DFT results

At the r2SCAN+rVV10 level, amorphous Ta23Si6.5O70.5 (remark: a learned potential made the glass) shows a mean Born effective charge of oxygen of -2.34 e, a mean Born effective charge of silicon of 4.06 e and a mean Born effective charge of tantalum of 6.04 e.